Simulation summary

* MgZnSSe (R3m): r2SCAN meta-GGA formation energy per atom -1.2 eV atom⁻¹
* TaWSi2C4 (P3m1): HSE06 hybrid DFT (remark: doubtful: it includes the strain energy of another functional's geometry) formation energy per atom 0.1 eV atom⁻¹
* ordered InAs0.75Sb0.25 (P-4m2): DFT-LDA (remark: doubtful: it includes the strain energy of another functional's geometry) formation energy per atom -0.1 eV atom⁻¹
* Mn5Pt4Au (P4/mmm): r2SCAN+rVV10 (remark: not the ground state) formation energy per atom -0.6 eV atom⁻¹
* Sr5Ca (P4/mmm): DFT (PBEsol) formation energy per atom 0.0 eV atom⁻¹
* PdNi2AuIn2 (Cmmm): HSE06 hybrid DFT (remark: doubtful: it includes the strain energy of another functional's geometry) formation energy per atom -0.1 eV atom⁻¹
* InAl2P2Sb (Cm): DFT (PBEsol) formation energy per atom -0.3 eV atom⁻¹
* MgSn3C (Pm-3m): WC formation energy per atom 0.7 eV atom⁻¹
* SrCa2Ga4O9 (R32): r2SCAN meta-GGA formation energy per atom -2.4 eV atom⁻¹
* Li2Al2SeS3 (Amm2), P1 ordered phase, 50% dissimilar pairs: PET-OMAD-S (machine-learned potential) formation energy per atom -1.1 eV atom⁻¹
* NiAu2CuSn4 (C2/m): AM05 (remark: doubtful: it includes the strain energy of another functional's geometry) formation energy per atom -0.2 eV atom⁻¹
* In4N2PAs (Amm2): DFT-LDA (remark: doubtful: it includes the strain energy of another functional's geometry) formation energy per atom 0.0 eV atom⁻¹